| crystal | space group | system | method | remark | result |
|---|---|---|---|---|---|
| α-cristobalite SiO2(101) surface with 4.9 single silanol groups per nm² | - | O atom (in a molecule with no bond to the surface; bonded to H and O; accepting an H bond from O, donating an H bond to O) of intact adsorbed H2O2, coverage 0.61 per nm² | r²SCAN on r²SCAN+rVV10 geometries | - | ground-state Bader charge of O -0.65 e |
| clean Si(100)-p(2×2) with buckled dimers | - | O atom (bonded to C; 4.1 Å above the adsorbate-free surface's top heavy atom) of intact adsorbed Mo(CO)6, coverage 0.85 per nm² | r²SCAN on r²SCAN+rVV10 geometries | at best metastable, as a reacted form is lower; less sure, as electrons probably drifted into a level that the hole pulls down | Bader atomic charge q(O) in the core-hole final state, hole charge counted -0.68 e; Bader electrons gained by the adsorbate upon core-hole creation (overestimates the charge transfer) 0.33 |
| pristine surface of amorphous InGaZnO4 | - | surface O atom (bonded to Ga and 2 In; 2.9 Å below the adsorbate-free surface's top heavy atom) beside reacted InEt3 (split into C4H10In (on O) and C2H5 (on In)), coverage 0.86 per nm² | r²SCAN on r²SCAN+rVV10 geometries | one small patch, and a learned potential made the glass; other products may be lower | ground-state Bader charge of O -1.26 e; Bader atomic charge q(O) in the core-hole final state, hole charge counted -0.79 e |
| alpha-aluminum(III) oxide | No. 167 | vacancy–hydrogen complex (V_O–H_i), charge -1 | r²SCAN | - | avg. Bader charge (3 O sites, 2.6 Å from defect center) -1.68 e; net Bader charge of one oxygen atom located 2.7 Å from the centre of the defect -1.69 e; avg. Bader charge (2 O sites, 2.8 Å from defect center) -1.70 e; net Bader charge of one aluminum atom located 3.0 Å from the centre of the defect 2.51 e; net Bader charge of one aluminum atom located 3.1 Å from the centre of the defect 2.51 e; net Bader charge of one oxygen atom located 3.3 Å from the centre of the defect -1.71 e |